Calculated properties

* Y4NBr3Cl2 (C2/m): HSE06 theoretical band-gap energy 0.00 eV
* SrHfAs2O8 (No. 12): r2SCAN occupation n_5d per Hf atom 1.7, centre of gravity of the occupied Hf 5d states with respect to the top of the valence band -3.59 eV, occupation n_4s per As atom 0.5, centre of gravity of the occupied As 4s states with respect to the top of the valence band -8.22 eV, occupation n_4p per As atom 1.2, centre of gravity of the occupied As 4p states with respect to the top of the valence band -4.56 eV
* NiTbGe (No. 62): r2SCAN unscreened Drude plasma frequency ħω_p 3.48 eV, lowest unscreened intraband plasma energy over electric-field directions 3.08 eV, lowest-energy plasmon 15.92 eV, percentage of solar radiation absorbed by an opaque slab 51 %, VLT (10 nm film) 33 %, width of the photon-energy range with hyperbolic dispersion 0.00 eV
* Fe4MgSc (No. 216): r2SCAN shortest Fe–Fe bond length 2.47 angstrom, minimum Sc–Fe interatomic distance 2.92 angstrom, minimum Mg–Fe interatomic distance 2.93 angstrom